{"compound": "OH-terminated amorphous Al2O3 (7.2 OH nm⁻²)", "system": "reaction [C2H3O2]* + Mo(CO)6 → [C2H3O2]Mo(CO)5* + CO at a full inhibitor layer of acetic acid (bound by AcOH + OH* → C2H3O2* + H2O; 5.4 per nm²), less one molecule per cell,, 1.11 nm² slab cell, gas phase at 10 Pa", "method": "transition-state theory on ωB97M-V//r2SCAN+rVV10", "remark": "not checked against measurements; one patch of a glass that a learned potential made; the reference layer relaxed to a lower form; the slab has a lower form; with estimated vibrations", "log10 of the net rate per site in s⁻¹, ignoring competing reactions (150 °C)": -7.4, "log10 of the net rate per site in s⁻¹, ignoring competing reactions (250 °C)": -6.1, "log10 of the net rate per site in s⁻¹, ignoring competing reactions (350 °C)": -5.1}
{"compound": "hydroxylated monoclinic ZrO2(-111), with 4.5 bridging OH per nm²", "system": "N atom (bonded to 2 C, and to Zr of the surface) of intact adsorbed pyridine, coverage 0.75 per nm²", "method": "PBEsol ΔSCF on r2SCAN+rVV10 geometries", "remark": "its lab check passed, but had no case like this", "core-level N 1s binding energy (from the vacuum level of the adsorbate-free surface, calibrated to one measured line) [eV]": 404.57}
{"compound": "monoclinic HfO2", "space_group": "P21/c", "system": "interstitial Hf, net spin 0 μB at charge 0 and 1 μB at charge -1", "method": "DFT (r2SCAN)", "remark": "such values missed their lab check", "relaxation energy (charge 0, from the geometry of charge -1) [eV]": 0.66}
{"compound": "CsCl-structured NiAl(110) on both sides of 6.9 B atoms per square nanometre", "system": "bottom layer named first, in-plane close-packed directions parallel", "method": "DFT-PBEsol", "remark": "the same calculation in r2SCAN missed its lab check; an idealized interface; the parted faces rebuild; a lower structure may exist", "work of separation (at the weakest cut) [J/m²]": 3.45}
{"compound": "two-atom system of uncharged K and Ta in free space", "system": "state: lowest found, energy reference: free atoms", "method": "scalar-relativistic LDA", "remark": "not checked against measurements", "interaction energy (0.3 Å apart) [eV]": 7970.7, "interaction energy (0.35 Å apart) [eV]": 5315.7, "interaction energy (0.4 Å apart) [eV]": 3657.1, "interaction energy (0.45 Å apart) [eV]": 2559.5, "interaction energy (0.5 Å apart) [eV]": 1829.7, "interaction energy (0.6 Å apart) [eV]": 1004.3}
{"compound": "wurtzite GaN", "space_group": "P63mc", "system": "Si on Ga's site next to a vacancy of Ga, charge -1, spin 1/2, about C1 symmetry, nucleus: Ga with 4 N at 1.92 to 1.96 Å, 1.92 Å from the atom with the most spin, the higher in isotropic coupling's size of 2 such", "method": "DD-PBE0 on HSE06 geometries", "remark": "the isotropic part lacks core polarization", "isotropic ⁶⁹Ga hyperfine coupling a [MHz]": -97.1, "axial ⁶⁹Ga hyperfine coupling b (A∥ = a + 2b) [MHz]": 0.97}
{"compound": "amorphous Ga-Zn oxide (Ga:Zn = 1:1)", "system": "O atom (bonded to 3 Ga; 3.99 Å from the defect) at interstitial H (charge +1; as a hydroxyl; nearest metals Ga at 2.2 Å, Zn at 2.4 Å, Zn at 2.5 Å, Zn at 2.6 Å and Ga at 2.7 Å)", "method": "LAK on r2SCAN geometries", "remark": "such values missed their lab check; a learned potential made the glass", "quadrupole coupling C_Q of ¹⁷O [MHz]": 4.40}
{"compound": "cubic magnesium oxide", "space_group": "Fm-3m, No. 225", "system": "point defect Y_Mg, q = +1, defect density 1×10²⁰ cm⁻³, without phonon-carrier scattering", "method": "r2SCAN + T-matrix and Boltzmann transport", "remark": "this method missed its lab check on dopants that give free carriers; the defect's scattering is probably a little low", "lattice thermal conductivity at 200 K [W/(m K)]": 58.2, "lattice thermal conductivity at 400 K [W/(m K)]": 30.5, "lattice thermal conductivity at 600 K [W/(m K)]": 20.4}